First-principles data

Ag [Fm-3m], La on Ag's site at the coherent twin boundary on (111) by r²SCAN (VASP) (remark: this method missed its lab check) => change in the fault energy per 1% of sites (estimated for a dilute random solution) -1.1 mJ/m²